{"formula": "VNbC2", "sg": "I41/amd", "case": "on the lattice of TaNbC2", "xc": "r2SCAN", "D(E) averaged from about 0.2 eV below to about 0.2 eV above E_F [states/eV per atom]": 0.582}
{"formula": "MoTiSi", "sg": "Fmmm, orthorhombic", "case": "with the lattice vectors of ZrMoSi", "xc": "PBEsol", "D(E) averaged from about 0.2 eV below to about 0.2 eV above E_F [states/eV per atom]": 0.985, "ħω_p (directional average) [eV]": 3.429, "directionally averaged resistivity–mean free path product [10⁻¹⁶ Ω m²]": 12.68}
{"formula": "Au2CaP4", "sg": "I4/mmm, tetragonal", "xc": "PBEsol", "D(E) averaged from about 0.2 eV below to about 0.2 eV above E_F [states/eV per atom]": 0.344, "elastic stiffness coefficient c11 [GPa]": 107.7, "elastic stiffness coefficient c12 [GPa]": 67.39, "elastic stiffness coefficient c13 [GPa]": 76.12, "elastic stiffness coefficient c33 [GPa]": 143.5, "elastic stiffness coefficient c44 [GPa]": -2.58}
{"formula": "CuAuSrSi2", "sg": "I-4m2, tetragonal", "case": "[001] axis strained uniaxially by +1.6%", "xc": "MS0", "D(E) averaged from about 0.2 eV below to about 0.2 eV above E_F [states/eV per atom]": 0.294, "ΔE vs. the undeformed cell [meV per atom]": 1.790, "axial stress under uniaxial loading (tensile positive) [GPa]": 2.198}